{"compound": "G-phase MnAl12", "system": "niobium at the manganese position, sublattice concentration 1/4", "method": "r²SCAN", "a [Å]": 7.469, "mean dopant–neighbour distance over the 12 closest atoms [Å]": 2.729, "volume change per atom [%]": 2.188}
{"compound": "wolframite InTaO4", "system": "zinc at the indium position, doped with 12.5% zinc", "method": "r²SCAN", "calculated widest band gap in the vicinity of the Fermi level [eV]": 4.167, "calculated HOMO-LUMO energy gap ΔE_HL [eV]": 0.000}
{"compound": "CsLuTe2", "space_group": "No. 166", "method": "PBEsol", "lowest q = 0 optical phonon frequency ν_opt (minus sign if imaginary) [cm-1]": 51.15}
{"compound": "In7AlAs8", "space_group": "No. 160", "system": "neutral arsenic vacancy defect (site 8 of 8), 48-atom simulation cell", "method": "HSE06", "remark": "doubtful: a hybrid seldom loses a moment, so this one has probably kept a false state from its start", "calculated widest band gap in the vicinity of the Fermi level [eV]": 0.371, "calculated HOMO-LUMO energy gap ΔE_HL [eV]": 0.000, "total spin moment per cell [μB]": 0.000, "maximum site-projected spin moment [μB]": 0.001}
{"compound": "Mg2LaPd2", "space_group": "No. 139", "system": "(100) surface plane, t_film = 4.1 Å", "method": "r2SCAN+SOC", "density of electronic states g(E) within roughly 0.2 eV on either side of the Fermi level [states/eV per atom]": 0.457}
{"compound": "PdTaF6", "system": "chlorine at the fluorine position (site 1 of 2) in a sheet, sublattice concentration 1/24", "method": "r2SCAN+rVV10", "E_vac − E_F [eV]": 6.08}
{"compound": "Sn3O4", "space_group": "Pbam", "method": "HSE06", "calculated band-gap energy [eV]": 1.54, "experiment": "Sn3O4 (phase not stated): band gap 2.9 eV (approximate value)"}
{"compound": "Bi3Sb3S2Te7", "space_group": "No. 1", "system": "iodine at the tellurium position (site 1 of 7), sublattice concentration 1/14", "method": "SevenNet-0+D3(BJ) (machine-learned potential)", "substitutional energy [eV]": -0.68}
{"compound": "double perovskite LiLa2SbO6", "system": "neutral lanthanum vacancy defect, 40-atom simulation cell", "method": "GAM", "calculated widest band gap in the vicinity of the Fermi level [eV]": 2.695, "calculated HOMO-LUMO energy gap ΔE_HL [eV]": 0.217}
{"compound": "Sc3Zn4Si2", "space_group": "No. 157", "system": "gallium at the silicon position, sublattice concentration 1/6", "method": "r2SCAN+SOC", "density of electronic states g(E) within roughly 0.4 eV on either side of the Fermi level [states/eV per atom]": 0.303}
{"compound": "TaRhNiZn", "space_group": "No. 119", "system": "(100) surface plane, t_film = 7.7 Å", "method": "HISS", "density of electronic states g(E) within roughly 0.2 eV on either side of the Fermi level [states/eV per atom]": 0.409}
{"compound": "ScZnGaAl", "space_group": "No. 47", "system": "neutral scandium on the aluminum site, 32-atom cell, μ_i = μ_i(pure element)", "method": "PET-OMat-S (machine-learned potential)", "energy of formation [eV]": 0.47}
{"compound": "Na3HgF6", "space_group": "No. 146", "system": "neutral interstitial copper atom, 30-atom simulation cell", "method": "LDA", "density of electronic states g(E) within roughly 0.4 eV on either side of the Fermi level [states/eV per atom]": 0.191, "spin polarisation in the vicinity of the Fermi level [%]": -10.97, "total spin moment per cell [μB]": 2, "maximum site-projected spin moment [μB]": 0.987}
{"compound": "Zr3Ti3NiSb2", "space_group": "No. 157", "system": "silver at the titanium position, sublattice concentration 1/9", "method": "r²SCAN", "substitutional energy [eV]": 0.74}
{"compound": "cubic ReO3", "space_group": "No. 221", "method": "r2SCAN+rVV10", "density of electronic states g(E) within roughly 0.4 eV on either side of the Fermi level [states/eV per atom]": 0.215}
{"compound": "BaSrAu4", "space_group": "No. 191", "method": "WC", "density of electronic states g(E) within roughly 0.4 eV on either side of the Fermi level [states/eV per atom]": 0.346}
{"compound": "Ni6In2N", "space_group": "No. 225", "system": "(111) surface plane, t_film = 8.7 Å", "method": "HSE06", "density of electronic states g(E) within roughly 0.2 eV on either side of the Fermi level [states/eV per atom]": 0.429}
{"compound": "Cu3CoSe4", "space_group": "P-43m", "method": "TM", "remark": "doubtful: it includes the strain energy of another functional's geometry", "formation enthalpy [eV per atom]": -0.07}
{"compound": "Ba2CoB2O6", "space_group": "No. 12", "system": "(010) surface plane, t_film = 7.9 Å", "method": "HISS", "remark": "not the ground state", "net magnetic moment μ [μ_B/atom]": 0.27}
{"compound": "In6P5As", "space_group": "Pm", "system": "S substituting for P (site 2 of 5), 1 in 10", "method": "r²SCAN", "substitutional energy [eV]": 0.15}
{"compound": "Mg2Zn3S2O3", "space_group": "P1", "method": "MACE-MPA-0+D3(BJ) (machine-learned potential)", "formation enthalpy [eV per atom]": -1.64}
{"compound": "NbRu3Ge2", "space_group": "No. 123", "system": "neutral ruthenium vacancy defect (13-fold site), 24-atom simulation cell", "method": "HLE17", "density of electronic states g(E) within roughly 0.4 eV on either side of the Fermi level [states/eV per atom]": 0.687}
{"compound": "Ir2Cu3Al3", "space_group": "No. 156", "method": "HSE06", "remark": "doubtful: it includes the strain energy of another functional's geometry", "formation enthalpy [eV per atom]": -0.43}
{"compound": "Mg2YPt9", "space_group": "No. 123", "system": "cadmium at the magnesium position, sublattice concentration 1/4", "method": "optB88-vdW", "remark": "doubtful: it includes the strain energy of another functional's geometry", "substitutional energy [eV]": 1.78}
{"compound": "WTi2SiC4", "space_group": "No. 156", "system": "(11-20) surface plane, t_film = 8.1 Å", "method": "HSE06", "calculated band-gap energy [eV]": 0.00}
{"compound": "HfTaNb2S8", "system": "tellurium at the sulfur position (next to 2 Nb and 1 Ta) in a sheet, sublattice concentration 1/24", "method": "HSE06", "remark": "doubtful: it includes the strain energy of another functional's geometry", "substitutional energy [eV]": 0.95}
{"compound": "Ca2LaSbO6", "space_group": "No. 14", "system": "(001) surface plane, t_film = 8.2 Å", "method": "PBEsol+D3", "remark": "doubtful: the cells may differ in a second way, such as a distortion that only some of them made, so their differences needn't come from the stated change", "VBM depth below vacuum [eV]": 4.38}
{"compound": "ZrPd2Cu", "space_group": "No. 59", "system": "(001) surface plane, t_film = 9.7 Å", "method": "PBEsol", "density of electronic states g(E) within roughly 0.2 eV on either side of the Fermi level [states/eV per atom]": 0.566}
{"compound": "Hf2Ti2VSe10", "space_group": "No. 12", "system": "2D sheet, 1L nanosheet", "method": "r2SCAN+D3(BJ)", "net magnetic moment μ [μ_B/atom]": 0.09}
{"compound": "CdGeTeO6", "space_group": "No. 149", "system": "neutral tellurium self-interstitial, 27-atom simulation cell", "method": "PBEsol", "calculated widest band gap in the vicinity of the Fermi level [eV]": 1.332, "calculated HOMO-LUMO energy gap ΔE_HL [eV]": 1.332}
{"compound": "In4Ga3P6As", "space_group": "No. 160", "system": "boron at the gallium position (site 1 of 3), sublattice concentration 1/9", "method": "OFR2", "remark": "doubtful: it includes the strain energy of another functional's geometry", "substitutional energy [eV]": 1.91}
{"compound": "AlBiSe", "system": "sheet", "method": "PBEsol", "VBM depth below vacuum [eV]": 4.38}